Calculated properties

Compound & Symmetry & Functional & Result \\
\hline
Al1 Mn1 Ru2 & R$\bar{3}$m, No. 166 & CHGNet 0.3.0 (machine-learned potential) & volume per atom 13.4 A^3/atom \\
Au5Ni & P4/mmm & DFT-PBEsol & N(E) within ~0.2 eV of E$_{F}$ 0.457 states/eV per atom; shear modulus (VRH average) 30.70 GPa; Young's modulus (Voigt–Reuss–Hill average) 87.15 GPa; C$_{11}$ 213.3 GPa; C$_{12}$ 156.0 GPa; C$_{13}$ 172.7 GPa \\